First-principles data

mBEEF run on tetragonal SrYSe2F(100) slab (P4/nmm), 8.1 Å film finished: calculated lowest direct band-gap energy E_dir = 1.366 eV
HSE06+D3 run on monoclinic PbCdI4 (C2/m) finished: calculated lowest direct band-gap energy E_dir = 3.338 eV, hole effective mass m_h* harmonically averaged over directions = 0.999 m_0
DFT-LDA run on arsenopyrite-type FeAsSe finished: calculated lowest direct band-gap energy E_dir = 0.608 eV; vs experiment: band gap 0.6 eV (arsenopyrite type, ceramic, thermal gap, from data at 600-900 K, resistivity versus temperature)
HSE12s run on rhombohedral In3Al2PSb4(11-20) slab (R3m), 8.8 Å film finished: calculated lowest direct band-gap energy E_dir = 1.598 eV
HISS run on monoclinic Ba2N2At(010) slab (C2/c), 8.8 Å film finished: calculated lowest direct band-gap energy E_dir = 1.179 eV
r²SCAN run on monoclinic Ba2Ta2O7(110) slab (C2/m), 18.6 Å film finished: calculated lowest direct band-gap energy E_dir = 4.456 eV
HSEsol run on imiterite (Ag2HgS2) (P21/c), (100) surface plane, 11.6 Å film finished: calculated lowest direct band-gap energy E_dir = 1.673 eV
HISS run on Mg2C3 (Pnnm), (001) surface, 7.4 Å film finished: calculated lowest direct band-gap energy E_dir = 2.091 eV